First-principles data

formula  space group  case  method  calculated energy band gap [eV]
Zr2Ti3N5  R-3m  +3% biaxial strain in the (0001) plane  LDA  0.00